First-principles data

We ran optB88-vdW on ZrTaSe2Te2 (space group P-3m1) and found that its density of states within about 0.4 eV of the Fermi level is 0.413 states/eV per atom.
When a neutral Au-on-Ca antisite in Ca2AuGa (space group P4/mmm) (32-atom cell, from the pure elements) is calculated with r²SCAN, the formation energy is 0.30 eV.
When Ti6Co5Cu (space group Immm) is calculated with r²SCAN, the density of states within about 0.4 eV of the Fermi level is 0.693 states/eV per atom, the spin polarisation near the Fermi level is 43.70 % and the largest spin moment on one atom is 1.431 μB.
We ran r²SCAN on Li on the Cu site (site 2 of 2) in PtCu3 (space group I4/mmm) (1-in-24 replacement) and found that its substitution energy is -0.52 eV.
We ran GGA-PBEsol on a neutral Pd vacancy (next to 3 Au, 2 Fe and 7 Pd) in FePd3Au (space group C2/c) (30-atom cell) and found that its density of states within about 0.4 eV of the Fermi level is 0.812 states/eV per atom, its spin polarisation near the Fermi level is -43.74 %, its net spin moment of the cell is 23.19 μB and its largest spin moment on one atom is 3.287 μB.
We ran WC on Ba4SnPbBi5 (space group Pm) and found that its density of states within about 0.4 eV of the Fermi level is 0.506 states/eV per atom.
We ran r²SCAN on Zr4P3O (space group Cmmm) and found that its density of states within about 0.4 eV of the Fermi level is 0.511 states/eV per atom.
When the (11-20) surface of La2CoNiO6 (space group R-3) (8.1 Å film) is calculated with GGA-PBEsol (remark: doubtful), the surface energy is 1.14 J/m2.
We ran HSE06 on Se on the I site in CsGeBrI2 (space group P1) (1-in-14 replacement) and found that its calculated widest gap near the Fermi level is 1.266 eV and its calculated gap between filled and empty levels is 0.000 eV.
When As on the Te site (site 1 of 3) in Cd2Hg2STe3 (space group Cm) (16.7% As substitution) is calculated with r²SCAN, the lattice constant a is 15.01 Å, the lattice constant b is 4.448 Å, the lattice constant c is 7.714 Å, the mean distance from the doped site to its 4 nearest neighbours is 2.585 Å and the change in volume per atom is -3.373 %.
We ran vdW-DF3-opt1 on the neutral W vacancy (next to 4 S and 2 Se) in WSSe (space group Pmma) (24-atom supercell, referenced to the pure elements) (remark: doubtful: it includes the strain energy of another functional's geometry) and found that its formation energy is 5.62 eV.
When a neutral Ti-on-Sn antisite in Ti2NbSn (space group Fm-3m) (32-atom cell, from the pure elements) is calculated with GGA-PBEsol, the formation energy is 1.53 eV.
When a neutral Si-on-Ni antisite (next to 8 Ni and 4 Si) in Ni5Ga2Si (space group I4/mmm) (32-atom cell, from the pure elements) is calculated with AM05 (remark: doubtful: it includes the strain energy of another functional's geometry), the formation energy is -0.48 eV.
When neutral Ni on the Ir site in CaIrNi (space group C2/m) (36-atom supercell, referenced to the pure elements) is calculated with GGA-PBEsol, the formation energy is 0.44 eV.
We ran GGA-PBEsol on a (101) slab of pentavanadium trisilicide (space group I4/mcm) (8.4-Å-thick slab) and found that its surface energy is 2.61 J/m2.
We ran LDA on Ca2IrSi (space group R3m) and found that its density of states within about 0.4 eV of the Fermi level is 0.749 states/eV per atom.
When a (010) slab of HfNb3CN2 (space group Imm2) (11.1-Å-thick slab) is calculated with HSE06 (remark: doubtful: it includes the strain energy of another functional's geometry), the surface energy is 1.76 J/m2.
We ran HSE06 on a neutral Pd vacancy (11-fold site) in Pd8As2P (space group P-1) (33-atom cell, from the pure elements) (remark: doubtful: it includes the strain energy of another functional's geometry) and found that its formation energy is 0.78 eV.
We ran AM05 on the (11-20) surface of HgZn4Se2Te3 (space group R3m) (8.5 Å film) and found that its ionization energy is 5.22 eV.
We ran HISS+SOC on a sheet of AsSe2 (space group C2/m) (3 layers) and found that its electron affinity is 3.93 eV.
When BaCu2InSe3S (space group Cm) is calculated with MACE-MPA-0 (machine-learned potential), the formation energy is -0.73 eV/atom.
We ran HSE12s on a (010) slab of IrRh2In3 (space group Cmmm) (19.7-Å-thick slab) and found that its density of states within about 0.2 eV of the Fermi level is 0.346 states/eV per atom.
When Bi on the Te site (site 2 of 3) in Cd4SeTe3 (space group Pc) (1-in-12 replacement) is calculated with r2SCAN+rVV10 (remark: doubtful), the net spin moment of the cell is 1 μB and the largest spin moment on one atom is 0.292 μB.
We ran GGA-PBEsol on Cr on the Cd site in stannite copper cadmium germanium selenide (space group I-42m) (1-in-4 replacement) and found that its calculated gap between filled and empty levels is 0.000 eV.